{"formula": "the reaction Ta(CH3)2* → Ta(CH3)* + CH3* on N-terminated ε-TaN(10-11)", "xc": "harmonic transition-state theory on RPBE//rev-vdW-DF2", "log10 of the forward rate constant in s⁻¹ (200 °C)": 5.8, "log10 of the forward rate constant in s⁻¹ (300 °C)": 7.1, "log10 of the forward rate constant in s⁻¹ (400 °C)": 8.1, "log10 of the backward rate constant in s⁻¹ (300 °C, per site at unit coverages)": 5.9}
{"formula": "reaction SiCl* + H* → HCl* + Si* on Si-terminated ZrSi2(021) (axes c < a < b)", "xc": "harmonic transition-state theory on r2SCAN+rVV10//rev-vdW-DF2", "remark": "the same calculation in rev-vdW-DF2 missed its lab check on barriers", "log10 of the forward rate constant in s⁻¹ (200 °C, per site at unit coverages)": -8.2, "log10 of the forward rate constant in s⁻¹ (300 °C, per site at unit coverages)": -4.5, "log10 of the forward rate constant in s⁻¹ (400 °C, per site at unit coverages)": -1.9, "log10 of the backward rate constant in s⁻¹ (300 °C, per site at unit coverages)": 10.4}
{"formula": "elementary step CH₃CH₂CH₂C* + * → CH₃CH₂CHC* + H* on Mo(110)", "xc": "harmonic transition-state theory on rev-vdW-DF2", "remark": "this method missed its lab check on barriers", "log10 of the forward rate constant in s⁻¹ (200 °C)": 10.0, "log10 of the forward rate constant in s⁻¹ (300 °C)": 10.5, "log10 of the forward rate constant in s⁻¹ (400 °C)": 10.8, "log10 of the backward rate constant in s⁻¹ (300 °C, per site at unit coverages)": 7.5}
{"formula": "the reaction cyclo[CH(O)CHCHCHCHCH]* → C6H6* + O* on Ru(10-15)", "xc": "harmonic transition-state theory on RPBE//rev-vdW-DF2", "log10 of the forward rate constant in s⁻¹ (200 °C)": 8.1, "log10 of the forward rate constant in s⁻¹ (300 °C)": 9.1, "log10 of the forward rate constant in s⁻¹ (400 °C)": 9.7, "log10 of the backward rate constant in s⁻¹ (300 °C, per site at unit coverages)": -5.0}
{"formula": "the reaction H2O* → OH* + H* on Al-terminated Al3Ti(110)", "xc": "harmonic transition-state theory on RPBE//rev-vdW-DF2", "log10 of the forward rate constant in s⁻¹ (200 °C)": 7.1, "log10 of the forward rate constant in s⁻¹ (300 °C)": 8.0, "log10 of the forward rate constant in s⁻¹ (400 °C)": 8.7, "log10 of the backward rate constant in s⁻¹ (300 °C, per site at unit coverages)": 2.2, "log10 of the reaction probability per collision from the gas (300 °C)": -5.5}
{"formula": "surface reaction between Al(CH₃)₃* and WF₆* giving Al(CH₃)₃F* and WF₅* on tungsten (110)", "xc": "harmonic transition-state theory on r2SCAN+rVV10//rev-vdW-DF2", "remark": "the same calculation in rev-vdW-DF2 missed its lab check on barriers; an adsorbed state has a lower form, perhaps behind a barrier; no saddle, as the path falls straight to the products; further bonds break past the saddle", "log10 of the forward rate constant in s⁻¹ (200 °C, per site at unit coverages)": 13.0, "log10 of the forward rate constant in s⁻¹ (300 °C, per site at unit coverages)": 13.1, "log10 of the forward rate constant in s⁻¹ (400 °C, per site at unit coverages)": 13.1}
{"formula": "the reaction CHCCHCC* → CCCHCC* + H* on Al/Ni-terminated NiAl(110)", "xc": "harmonic transition-state theory on r2SCAN+rVV10//rev-vdW-DF2", "remark": "the same calculation in rev-vdW-DF2 missed its lab check on barriers", "log10 of the forward rate constant in s⁻¹ (200 °C)": 4.8, "log10 of the forward rate constant in s⁻¹ (300 °C)": 6.3, "log10 of the forward rate constant in s⁻¹ (400 °C)": 7.3, "log10 of the backward rate constant in s⁻¹ (300 °C, per site at unit coverages)": 5.7}
{"formula": "reaction H2* → 2 H* on Si-terminated tetragonal MoSi2(112) precovered with 16.9 Si per nm²", "case": "slab cell with a surface area of 1.24 nm²", "xc": "harmonic transition-state theory on rev-vdW-DF2", "remark": "this method missed its lab check on clean surfaces' barriers; the surface itself rearranges; the layer rearranges into a lower form than its reference; the layer has a lower arrangement that the search missed; counts from the reactant's rearranged layer", "log10 of the forward rate constant in s⁻¹ (200 °C)": 3.6, "log10 of the forward rate constant in s⁻¹ (300 °C)": 4.8, "log10 of the forward rate constant in s⁻¹ (400 °C)": 5.6, "log10 of the backward rate constant in s⁻¹ (300 °C, per site at unit coverages)": -4.3}